Computed values

Q: What does CCSD(T)//ωB97M-V give for the gas-phase reaction ZnCl2 + H2O → ZnCl(OH) + HCl (remark: not checked against measurements; the saddle lies below the separated products; the barrier from the reactants' complex may be much higher)?
A: The activation enthalpy at 298 K (one step, from separated reactants) is 50.5 kJ/mol.

Task: estimate the CCSD(T)//PBE0-D3(BJ) result for the gas-phase reaction SiH3Ph → SiH2 + C6H6 (remark: not checked against measurements).
Answer: activation enthalpy at 298 K (one step) 279.1 kJ/mol

Q: What does PBE0-D3(BJ) give for the gas-phase reaction In(OiPr)3 + H2S → In(OiPr)2(SH) + iPrOH (remark: not checked against measurements; the reactants first form a complex; the barrier from the reactants' complex may be much higher)?
A: The activation enthalpy at 298 K (one step, from separated reactants) is -50.5 kJ/mol and the activation entropy at 298 K and 1 bar (one step, from separated reactants) is -153 J/(mol K).

Q: What does rev-vdW-DF2//PBE0-D3(BJ) give for the gas-phase reaction CH3NHCH2CH2N(CH3)CH3 → CH3N(CH3)CH2CH2NCH2 + H2 (remark: the same calculation in ωB97M-V missed its lab check on main-group barriers)?
A: The activation enthalpy at 298 K (one step) is 244.4 kJ/mol.

Q: What does ωB97M(2)//PBE0-D3(BJ) give for the gas-phase reaction Hf(NHEt)(NMe2)3 → HfH(NMe2)3 + HN=CHMe (remark: not checked against measurements; the saddle lies below the separated products)?
A: The activation enthalpy at 298 K (one step) is 156.3 kJ/mol.

Q: What does ωB97M-V//ωB97X-D3(BJ) give for the ligand-exchange pathway from SiH(CH₃)₃ + BH₃ to SiH₂(CH₃)₂ + BH₂CH₃ in the gas phase (remark: not checked against measurements)?
A: The activation enthalpy at 298 K (from separated reactants, singlet path) is 45.3 kJ/mol.

Q: What does PBE0-D3(BJ) give for the gas-phase reaction Sb(NMe2)3 + H2O → Sb(NMe2)2(OH) + HNMe2 (remark: not checked against measurements; the barrier from the reactants' complex may be much higher)?
A: The activation enthalpy at 298 K (one step, from separated reactants) is 13.7 kJ/mol and the activation entropy at 298 K and 1 bar (one step, from separated reactants) is -153 J/(mol K).

Task: estimate the CCSD(T)//ωB97X-D3(BJ) result for the gas-phase reaction SiCl(CH3)3 + SiH3OH → Si(CH3)3(OSiH3) + HCl (second reactant: a molecular model of a lone silanol, in its smallest model; surface modeled: silica) (remark: not checked against measurements).
Answer: activation enthalpy at 298 K (from separated reactants, singlet path) 106.8 kJ/mol

Q: What does ωB97M-V//PBE0-D3(BJ) give for the gas-phase reaction BH3 + H2O → BH2(OH) + H2 (remark: not checked against measurements; the barrier from the reactants' complex may be much higher)?
A: The activation enthalpy at 298 K (one step, from separated reactants) is 35.1 kJ/mol, the Gibbs energy of activation at 298 K and 1 bar (one step, from separated reactants) is 74 kJ/mol, the Gibbs energy of activation at 500 K and 1 bar (one step, from separated reactants) is 101 kJ/mol and the Gibbs energy of activation at 700 K and 1 bar (one step, from separated reactants) is 129 kJ/mol.

Task: estimate the PBE0-D3(BJ) result for the gas-phase reaction In(OMe)3 + H2S → In(OMe)2(SH) + MeOH (remark: not checked against measurements; the reactants first form a complex; the barrier from the reactants' complex may be much higher).
Answer: activation enthalpy at 298 K (one step, from separated reactants) -54.5 kJ/mol and activation entropy at 298 K and 1 bar (one step, from separated reactants) -153 J/(mol K)

Q: What does PBE0-D3(BJ)//ωB97X-D3(BJ) give for the gas-phase reaction MoCl5 + SiH(OSiH3)3 → Mo(Si(OSiH3)3)Cl4 + HCl (second reactant: a molecular model of a hydride; surface modeled: silica) (remark: not checked against measurements; another of the model's groups binds in the highest saddle, which may lie too low)?
A: The activation enthalpy at 298 K (from separated reactants, doublet path) is 49.0 kJ/mol.

Task: estimate the r2SCAN-D4//ωB97X-D3(BJ) result for the gas-phase reaction WF6 + SiCl(OSiH3)3 → WClF5 + SiF(OSiH3)3 (second reactant: a molecular model of a chloride; surface modeled: silica) (remark: not checked against measurements).
Answer: activation enthalpy at 298 K (from separated reactants, singlet path) 113.9 kJ/mol

Q: What does r2SCAN-D4//PBE0-D3(BJ) give for the gas-phase reaction Zr(nPr)Cl3 → ZrHCl3 + propene (remark: not checked against measurements; the saddle lies below the separated products)?
A: The activation enthalpy at 298 K (one step) is 104.8 kJ/mol.

Task: estimate the PW6B95-D3(BJ)//ωB97X-D3(BJ) result for the gas-phase silylation Ni(CH2CHCH2)Cp + SiH2Cl2 → Ni(SiHCl2)Cp + CH3CHCH2 (remark: not checked against measurements; part of the path wasn't followed, so the barrier may be higher).
Answer: activation enthalpy at 298 K (from separated reactants, singlet path) 59.0 kJ/mol

Task: estimate the PBE0-D3(BJ)//ωB97X-D3(BJ) result for the gas-phase abstraction Ru(CH2CHCHCH2)(PhEt) + H → Ru(cyclo[C(CH2CH2)CHCHCHCHCH])(CH2CHCHCH2) + H2 (PhEt: ethylbenzene) (remark: the same calculation in ωB97M-V missed its lab check on activation energies).
Answer: activation enthalpy at 298 K (from separated reactants, doublet path) 26.3 kJ/mol

Task: estimate the ωB97M-V//ωB97X-D3(BJ) result for the gas-phase reaction CH3C(O)OH + SiH(NH2)3 → H2 + Si(NH2)3(OC(O)(CH3)) (second reactant: a molecular model of a hydride on nitride; surface modeled: silicon nitride) (remark: not checked against measurements).
Answer: activation enthalpy at 298 K (from separated reactants, singlet path) 68.6 kJ/mol

Task: estimate the PBE0-D3(BJ)//ωB97M-V result for the gas-phase reaction WCl6 + SiH4 → WHCl5 + SiH3Cl (remark: not checked against measurements).
Answer: activation enthalpy at 298 K (one step, from separated reactants) 91.4 kJ/mol

Task: estimate the ωB97M(2)//PBE0-D3(BJ) result for the gas-phase reaction Ru(CH2CHCH2)2(cod) → Ru(cod) + CH2CHCH2CH2CHCH2 (cod: 1,5-cyclooctadiene) (remark: the same calculation in ωB97M-V missed its lab check on main-group barriers; the saddle lies below the separated products).
Answer: activation enthalpy at 298 K (one step) 249.3 kJ/mol

Task: estimate the PBE0-D3(BJ)//ωB97X-D3(BJ) result for the gas-phase formation of Al(SiCl₃)(CH₃)₂ and H₂ from AlH(CH₃)₂ and SiHCl₃ by silylation (remark: not checked against measurements).
Answer: activation enthalpy at 298 K (from separated reactants, singlet path) 67.6 kJ/mol

Task: estimate the ωB97M(2)//PBE0-D3(BJ) result for the gas-phase reaction Mo(NEtMe)5 → MoH(NEtMe)4 + MeN=CHMe (remark: not checked against measurements).
Answer: activation enthalpy at 298 K (one step) 111.9 kJ/mol

Q: What does ωB97M(2)//PBE0-D3(BJ) give for the gas-phase reaction Fe(acac)3 + NH3 → Fe(NH2)(acac)2 + Hacac (acac: acetylacetonato) (remark: not checked against measurements; the saddle lies below the separated products; a ground state's spin is unsure; a lower saddle may have been missed; the barrier from the reactants' complex may be much higher)?
A: The activation enthalpy at 298 K (one step, from separated reactants) is 83.4 kJ/mol.

Q: What does CCSD(T)//PBE0-D3(BJ) give for the gas-phase reaction TiCp(NMe2)3 + H2 → TiH(NMe2)3 + CpH (remark: not checked against measurements)?
A: The activation enthalpy at 298 K (one step, from separated reactants) is 208.6 kJ/mol.

Task: estimate the ωB97M-V//PBE0-D3(BJ) result for the gas-phase reaction Rh(EtCp)(chd) + NH3 → Rh(NH2)(chd) + EtCpH (chd: 1,3-cyclohexadiene) (remark: not checked against measurements; the saddle lies below the separated products; the barrier from the reactants' complex may be much higher).
Answer: activation enthalpy at 298 K (one step, from separated reactants) 170.6 kJ/mol, Gibbs energy of activation at 298 K and 1 bar (one step, from separated reactants) 216 kJ/mol, Gibbs energy of activation at 500 K and 1 bar (one step, from separated reactants) 248 kJ/mol and Gibbs energy of activation at 700 K and 1 bar (one step, from separated reactants) 279 kJ/mol

Task: estimate the ωB97M-V//ωB97X-D3(BJ) result for the formation of SnCl and HCl from SnCl₂ and a free H atom via gas-phase abstraction (remark: this method missed its lab check on activation energies).
Answer: activation enthalpy at 298 K (from separated reactants, doublet path) -9.3 kJ/mol

Q: What does r2SCAN-D4//PBE0-D3(BJ) give for the gas-phase reaction Li(OiPr) → Li(OH) + propene (remark: not checked against measurements)?
A: The activation enthalpy at 298 K (one step) is 234.0 kJ/mol.

Q: What does rev-vdW-DF2//PBE0-D3(BJ) give for the gas-phase reaction Al(CH3CH(CH2)CH3)I2 → AlHI2 + CH3C(CH2)CH3 (remark: the same calculation in ωB97M-V missed its lab check on main-group barriers; the saddle lies below the separated products)?
A: The activation enthalpy at 298 K (one step) is 93.5 kJ/mol.

Q: What does PBE0-D3(BJ)//ωB97X-D3(BJ) give for the gas-phase ligand exchange HfI4 + Si2H6 → HfHI3 + SiH3SiH2I (remark: not checked against measurements; the saddle lies below the separated products)?
A: The activation enthalpy at 298 K (from separated reactants, singlet path) is 78.3 kJ/mol.

Q: What does PW6B95-D3(BJ)//ωB97X-D3(BJ) give for the gas-phase protolysis Al(CH3)3 + CH3OH → Al(CH3O)(CH3)2 + CH4 (remark: the same calculation in ωB97M-V missed its lab check on activation energies)?
A: The activation enthalpy at 298 K (from separated reactants, singlet path) is -20.4 kJ/mol.

Q: What does CCSD(T)//ωB97X-D3(BJ) give for the oxidative addition reaction MoCl₄ + NH₃ → MoH(NH₂)Cl₄ in the gas phase (remark: the same calculation in ωB97M-V missed its lab check on activation energies; its basis overbinds saddles with such heavy atoms, so the barrier is probably too low)?
A: The activation enthalpy at 298 K (from separated reactants, triplet path) is 255.8 kJ/mol.

Q: What does PBE0-D3(BJ)//ωB97X-D3(BJ) give for the ligand-exchange pathway from MoI₄ + SiH₂Cl₂ to MoClI₃ + SiH₂ClI in the gas phase (remark: not checked against measurements)?
A: The activation enthalpy at 298 K (from separated reactants, triplet path) is 70.3 kJ/mol.

Task: estimate the rev-vdW-DF2//PBE0-D3(BJ) result for the gas-phase reaction AlH2(EtCp) → AlH + EtCpH (EtCpH: 1-ethylcyclopentadiene) (remark: the same calculation in ωB97M-V missed its lab check on main-group barriers; the saddle lies below the separated products; a bond opens before this saddle, over an unknown barrier).
Answer: activation enthalpy at 298 K (one step) 170.5 kJ/mol

Q: What does ωB97M(2)//PBE0-D3(BJ) give for the gas-phase reaction Ru(MeCp)(dmpd) + H2 → Ru(MeCp)H + Hdmpd (dmpd: 2,4-dimethylpentadienyl) (remark: not checked against measurements; the saddle lies below the separated products; oxidative addition wasn't searched)?
A: The activation enthalpy at 298 K (one step, from separated reactants) is 197.5 kJ/mol.